Simulation summary

[PBEsol on HSE06 geometries] wurtzite AlN, Zn(Al)–Li(Al), charge -1, spin 1, about Cs symmetry, nucleus: N with 3 Al at 1.90 to 1.91 Å and 1 Li at 2.23 Å, with the most spin: isotropic ¹⁴N hyperfine coupling a = 6.42 MHz, axial ¹⁴N hyperfine coupling b (A∥ = a + 2b) = 13.0 MHz, quadrupole coupling eQVzz/h of ¹⁴N = 3.97 MHz, net spin on the atom (in its Voronoi cell) = 0.565 electrons
[PBEsol on HSE06 geometries] sinoite (Si2N2O), Ni(Si), charge -2, spin 1, about C1 symmetry, nucleus: N with 2 Si at 1.64 to 1.65 Å and 1 Ni at 1.93 Å, 1.93 Å from the atom with the most spin: isotropic ¹⁴N hyperfine coupling a = 2.49 MHz, axial ¹⁴N hyperfine coupling b (A∥ = a + 2b) = 1.75 MHz, net spin on the atom (in its Voronoi cell) = 0.071 electrons
[PBEsol on HSE06 geometries] wurtzite GaN, P(N)–Be(Ga), charge 0, spin 1/2, about Cs symmetry, nucleus: N with 1 Be at 1.74 Å and 3 Ga at 1.94 to 1.97 Å, 3.02 Å from the atom with the most spin: isotropic ¹⁴N hyperfine coupling a = 7.03 MHz, axial ¹⁴N hyperfine coupling b (A∥ = a + 2b) = 3.75 MHz, net spin on the atom (in its Voronoi cell) = 0.074 electrons
[PBEsol on HSE06 geometries] monoclinic ZrO2, N(O)–Al(Zr), charge -1, spin 1/2, on the O site with 3 Zr at a mean 2.09 Å, about C1 symmetry, nucleus: N with 1 Al at 2.00 Å and 2 Zr at 2.20 to 2.22 Å, part of the defect and with the most spin (remark: this charge is never the stable one): isotropic ¹⁴N hyperfine coupling a = 15.9 MHz, axial ¹⁴N hyperfine coupling b (A∥ = a + 2b) = 34.3 MHz, quadrupole coupling eQVzz/h of ¹⁴N = 5.83 MHz, net spin on the atom (in its Voronoi cell) = 0.815 electrons